DFT results

Task: estimate the r2SCAN+rVV10 result for a vacuum-separated ZrO2 (001) slab containing 6 cation planes and constructed from the antipolar orthorhombic structure (space group Pbca) (indexed on a 10.1 × 5.3 × 5.1 Å cell, bare, doped with 1 Sr for Zr and 1 O vacancy per 53 Å² cell, dopants in the middle layers) (remark: not checked against measurements; the doped film is only metastable).
Answer: mean change on doping in the bond vectors of cation layer 1 (counted from the surface, mean of both faces) 0.26 Å, mean change on doping in the bond vectors of cation layer 2 (counted from the surface, mean of both faces) 0.19 Å and mean change on doping in the bond vectors of cation layer 3 (counted from the surface, mean of both faces) 0.26 Å

Q: What does LAK on r2SCAN geometries give for a Zn atom (bonded to 4 O; 2.46 Å from the defect) at interstitial H (charge -1; as a hydroxyl; nearest metals Zn at 2.5 Å, Ga at 2.5 Å, Zn at 2.5 Å, Ga at 2.6 Å and Ga at 3.0 Å) in a-Ga-Zn-O (cation ratio Ga:Zn = 1:1) (remark: such values missed their lab check; a learned potential made the glass; metals trap two of the electrons; includes a lasting rearrangement of the glass; the sign means little, as η is near 1)?
A: The quadrupole coupling C_Q of ⁶⁷Zn is 22.6 MHz.

Q: What does rev-vdW-DF2 give for Cl2(ads) on clean Pd(111) (coverage 0.95 per nm², reacted: split into 2 × Cl (on Pd), 1 Cl-Cl bond opened)?
A: The shortest bond from adsorbate Cl to surface Pd is 2.44 Å.

Task: estimate the r2SCAN+rVV10 result for the band of the symmetric Hf-C stretch of CH bonded to two C and Hf (mixed with the skeletal bend at Hf bonded to five C and three O; one mode per cell) at the reacting site before the step O-Hf(C5H5)(OH)2* + H2O → O-Hf(OH)3* + CpH (earlier: HfCp(NMe2)3 binds at O-H and loses NMe2 as HNMe2, then H2O replaces the grafted group's NMe2 with OH, releasing HNMe2 (twice)) on α-cristobalite SiO2(101) surface with 4.9 single silanol groups per nm² (1.6 nm² cell) (remark: not checked against measurements; less sure, as it couples to atoms that were held).
Answer: infrared intensity (per cell, field normal to the surface) 11 km/mol

Q: What does HSE06-D3(BJ)//r2SCAN+rVV10 give for the reaction O-H* + SnBr4 → O-SnBr3* + HBr (first ligand exchange) on hydroxylated rutile SnO2 (110) surface with terminal and bridging OH densities of 4.7 and 4.7 nm⁻² respectively (1.29 nm² cell) (remark: not checked against measurements; sensitive to the slab's thickness)?
A: The adsorption energy before reaction (negative if bound) is -0.86 eV, the reaction energy (from the separated reactants to the separated products) is 0.04 eV, the reaction energy (from the separated reactants to the adsorbed products, before desorption) is -0.38 eV and the desorption energy of the gaseous product is 0.42 eV.

Task: estimate the harmonic transition-state theory on r2SCAN+rVV10//rev-vdW-DF2 result for the reaction W(cyclo[CCHCHCHCHCH])* → W* + cyclo[CCHCHCHCHCH]* on Si-terminated tetragonal WSi2(112) precovered with 14.5 Si per nm² (1.24 nm² cell) (remark: the same calculation in rev-vdW-DF2 missed its lab check on clean surfaces' barriers; the surface itself rearranges; the layer rearranges into a higher form than its reference, and a lower one may exist; the search may have missed a lower arrangement of the layer).
Answer: log10 of the forward rate constant in s⁻¹ (200 °C) 6.0, log10 of the forward rate constant in s⁻¹ (300 °C) 7.4 and log10 of the forward rate constant in s⁻¹ (400 °C) 8.4

Task: estimate the harmonic transition-state theory on r2SCAN+rVV10//rev-vdW-DF2 result for the elementary step HCOOH* → CHOH* + O* on CO-covered Mo(321) with 9.0 preadsorbed CO per nm² (1.11 nm² cell) (remark: the same calculation in rev-vdW-DF2 missed its lab check on clean surfaces' barriers; the surface itself rearranges; the layer has a lower arrangement that the search missed; the barrier may be too high, as the path starts above the reactants' lowest state; the layer rearranges into a higher form than its reference, and a lower one may exist; the search may have missed a lower arrangement of the layer).
Answer: log10 of the forward rate constant in s⁻¹ (200 °C) 5.1, log10 of the forward rate constant in s⁻¹ (300 °C) 6.4 and log10 of the forward rate constant in s⁻¹ (400 °C) 7.3

Task: estimate the r2SCAN on r2SCAN+rVV10 geometries result for an I atom (in H2ISi; bonded to Si) of reacted SiH2I2 (split into H2ISi (on O) and I (on La)) on hydroxylated hexagonal La2O3(0001) (10.0 OH/nm²) (coverage 0.83 per nm²) (remark: one of several forms of this termination; the surface is metastable, as it has a lower form; other products may be lower; a little less sure, as it converged slowly).
Answer: Bader charge of I (with the core hole, counting its charge) 0.10 e and adsorbate's gain of Bader electrons with the core hole (which overstates the charge transfer) 0.16

Task: estimate the r2SCAN molecular dynamics result for the recoil ejection of AlCl from the surface of α-Al2O3(0001) originally bare, then O → 2 Cl substitution at 2.9 per nm² (kick along the outward normal to the group fragment of 1 Al and 1 Cl as a whole with ligands that it shared with its neighbours, which has 3 Al-O and 1 Cl-Al bonds to the surface and whose Al lies 2.31 Å below the highest atom, 1.37 nm² cell at 0 K, one trajectory after a recoil of 22.56 eV).
Answer: greatest force pulling the fragment of 1 Al and 1 Cl back 8.44 eV/Å, rise of the fragment of 1 Al and 1 Cl at the greatest force 1.04 Å, angle of its flight from the normal (as the fragment of 1 Al and 1 Cl comes clear) 12 degrees, kinetic energy of its lateral motion (as the fragment of 1 Al and 1 Cl comes clear) 0.23 eV, kinetic energy of its rotation and vibration (as the fragment of 1 Al and 1 Cl comes clear) 0.08 eV and kinetic energy of the slab (as the fragment of 1 Al and 1 Cl comes clear) 1.87 eV

Q: What does RPBE on r2SCAN+rVV10 geometries give for a zero-bias MIM junction of FE Hf0.5Zr0.5O2(001) (Pca2_1) with Mo(110) on both sides (8 cation planes thick, ordered alloy, bcc Mo strained to fit the film, single domain, polarization counted from cubic fluorite, with Si in place of all the outermost cations at its top interface) (remark: not checked against measurements; an interface reacted)?
A: The difference between the polarities in the two interfaces' mean electron barrier (polarized up minus down) is -0.31 eV.

Task: estimate the r2SCAN-D4//ωB97X-D3(BJ) result for the gas-phase reaction SiBr3I + HI → SiBr2I2 + HBr.
Answer: reaction enthalpy at 298 K 11.0 kJ/mol

Task: estimate the rev-vdW-DF2 result for the reaction Ni(Me-amd)2* + O* → Ni(CH3NC(CH3)NCH2)(Me-amd)* + OH* on Ni(111) (Me-amd: N,N'-dimethylacetamidinate) (remark: the barrier may be too low, as DFT didn't follow the whole path).
Answer: C-H distance in the transition state (breaking bond) 1.63 Å, H-O distance in the transition state (forming bond) 1.07 Å, magnitude of the transition state's imaginary frequency (rigid slab) 412 cm-1, net Bader charge on the adsorbate in the transition state -1.20 e and zero-point correction to the forward barrier -0.16 eV

Task: estimate the optB86b-vdW on r2SCAN geometries result for Rh migration by the vacancy mechanism in TaB2 (P6/mmm) (on Ta's site, paired with a vacancy of Ta) (remark: not checked against measurements).
Answer: solute-vacancy binding energy (positive if they attract) -0.02 eV

Q: What does HISS give for B on N's site in h-BN (P63/mmc) (net spin 1 μB at charge -1 and 0 μB at charge -2) (remark: such values missed their lab check)?
A: The vertical photoionization energy (electron release from charge -2) is 2.27 eV and the vertical emission energy if radiative (hole capture at charge -2) is 3.99 eV.

Q: What does r2SCAN meta-GGA give for interstitial O near the polar-face SiO2/4H-SiC interfaces, model 3 (1.0 Å into the amorphous SiO2 from interface 1, the Si face, (0001), of 4H-SiC against SiO2, bonded to 2 Si at charge 0, bonded to 2 Si at charge -2) (remark: one site in one model; a metastable level in HSE06; its rebonding leaves an atom further out short of a bond; the defect moves or rebonds away from this site; the same calculation in HSE06 missed its lab check)?
A: The transition level above valence band of 4H-SiC (-1/-2) is 2.60 eV.

Task: estimate the r2SCAN meta-GGA result for one extra Ni atom in 7% F fluorosilicate glass (SiOF) (charge 0, mean over cells' lowest sites) (remark: this method missed its lab check; the glass is a bond-switching model).
Answer: distance from Ni to its nearest atom 1.83 Å